Calculated properties

compound  space group  case  method  remark  result
gas-phase reaction Fe(iPr-amd)3 + H2O → Fe(OH)(iPr-amd)2 + HiPr-amd  -  iPr-amd: N,N'-diisopropylacetamidinato  transition-state theory on ωB97M-V//PBE0-D3(BJ)  not checked against measurements; a ground state's spin is unsure; the barrier from the reactants' complex may be much higher  lg(k′/s⁻¹) at 200 °C and 100 Pa coreactant partial pressure, pseudo-first-order -3.8; lg(k′/s⁻¹) at 300 °C and 100 Pa coreactant partial pressure, pseudo-first-order -2.9; lg(k′/s⁻¹) at 400 °C and 100 Pa coreactant partial pressure, pseudo-first-order -2.3
an isolated pair of neutral Zn and Mo atoms  -  lowest electronic state found, relative to the separate atoms  scalar-relativistic CCSD(T)  not checked against measurements  two-body interaction energy at 1.3 Å separation 37.54 eV; two-body interaction energy at 1.4 Å separation 25.25 eV; two-body interaction energy at 1.5 Å separation 17.30 eV; two-body interaction energy at 1.6 Å separation 11.79 eV; two-body interaction energy at 1.8 Å separation 5.487 eV; two-body interaction energy at 2 Å separation 2.248 eV
reaction Ru(EtCp)2* → Ru(cyclo[C(CHCH3)CHCHCHCH])(EtCp)* + H* on Ru(0001) precovered with 3.8 NH per nm²  -  A = 1.59 nm²  harmonic transition-state theory on rev-vdW-DF2  this method missed its lab check on clean surfaces' barriers; may be too fast, as any rise to the separated fragments isn't counted  decadic logarithm of the forward rate coefficient in s⁻¹ at 200 °C 7.4; decadic logarithm of the forward rate coefficient in s⁻¹ at 300 °C 8.4; decadic logarithm of the forward rate coefficient in s⁻¹ at 400 °C 9.1
2L SnSe₂ (antiparallel, AbC CbA)  -  biaxial strain of -4%, stacking sequence read from the bottom up, capital letters denote anions  LDA  not checked against measurements  relative energy ΔE (reference: AbC AcB stacking) 85.36 meV per unit cell; d_int (distance between the layers' facing atomic planes) 3.707 Å
interstitial B atom at the (101) twin interface of TiSi₂ (C54)  -  solute coverage of one atom per 0.80 nm², a < b < c setting  PBEsol  not checked against measurements  ground-state-site segregation energy from an interstitial site in bulk TiSi₂ (negative if energetically favourable) 0.22 eV
gas-phase addition of BCl₃ to MoOF₄ to form Mo(BCl₂O)ClF₄  -  -  r2SCAN-D4//ωB97X-D3(BJ)  not checked against measurements  reaction enthalpy ΔHr (298 K) -16.6 kJ/mol
Cu₂Cd Laves phase  P6₃/mmc  relaxed using the r2SCAN functional  PBEsol  -  (ρ₀λ)_a, constant mean free path 8.90 ×10⁻¹⁶ Ω m²; ρ₀λ product along c (constant mean free path approximation) 10.6 ×10⁻¹⁶ Ω m²; ρλ product (constant mean free path, from the direction-averaged conductivity) 9.40 ×10⁻¹⁶ Ω m²
gas-phase reaction GeMe(NMe2)3 → Ge(NMe2)3 + Me  -  -  ωB97M(2)//PBE0-D3(BJ)  -  bond dissociation enthalpy at 298 K 325.8 kJ/mol
gas-phase reaction Ir(hfac)(C2H4)2 → Ir(hfac)(C2H4) + C2H4  -  hfac: hexafluoroacetylacetonato  ωB97M(2)//PBE0-D3(BJ)  not checked against measurements  bond dissociation enthalpy at 298 K 247.3 kJ/mol
F interstitial defect in a low-density amorphous InGaZnO₄ network (5.24 g cm⁻³)  -  site where it relaxes to a fluoride ion in the -1 charge state, F coordinated to Zn (2.01 Å) and In (2.16 Å), Fermi level at the CBM, relative to ½F₂  HSE06  a learned potential made the glass; not checked against measurements; one site in one model  charged-state formation energy (q = -1) -3.65 eV
beta-Si₃N₄  -  Re(Si) center, μ_tot(q = +2) = 1 μB, μ_tot(q = +1) = 2 μB  HSE06  -  mass-weighted lattice relaxation ΔQ between the +2 and +1 charge states 2.10 amu^½ Å; maximum ionic displacement between the +2 and +1 charge states 0.13 Å
amorphous In-Ga-Zn-O (In:Ga:Zn = 4:2:3)  -  O atom (bonded to 1 In, 2 Ga and 1 Zn; to 1 In and 2 Ga without the defect; 3.06 Å from the defect) at an O vacancy (charge +2; the missing O was bonded to 1 In, 1 Ga and 1 Zn; nearest metals Zn at 2.0 Å, Ga at 2.5 Å, In at 2.5 Å, Zn at 3.2 Å and Ga at 3.6 Å)  HSE06 on r2SCAN geometries  such values missed their lab check; a learned potential made the glass  ¹⁷O quadrupole coupling C_Q (eQV_zz/h) 2.19 MHz